DFT results

Compound, Space group, Method, Result
Al8Cr3O15, P2/m, r2SCAN+U, bulk modulus 191 GPa
orthorhombic MnFeO2(OH), Pna21, r2SCAN+U+rVV10, maximum atomic magnetic moment μ_max 4.18 Bohr magnetons; saturation magnetization 0.00 T; energy change from FM to the most stable non-FM ordering -148.3 meV per magnetic atom
monoclinic YW4B, C2/m, DFT-r2SCAN, mass density 14.01 g cm⁻³; energy above the lowest-energy combination of other phases 60 meV per atom; E_coh per atom 7.14 eV per atom; density of states at the Fermi level 0.45 per eV per atom
trigonal Fe2InIrO6, P-3m1, DFT-r2SCAN, "energy lowering from the trial's own spin structure to the most stable one found, whether collinear or non-collinear 13.9 meV per magnetic atom; energy lowering due to spin noncollinearity with the structure frozen 22.4 meV per magnetic atom; spin-spin angle θij of the nearest noncollinear pair 120 °; energy lowering from the most stable collinear to a non-collinear spin structure 13.9 meV per magnetic atom; E(lowest coplanar or collinear) − E(noncoplanar) 0.0 meV per magnetic atom; energy gain of the most stable spin configuration, collinear or otherwise, over ferromagnetic alignment 250 meV per magnetic atom"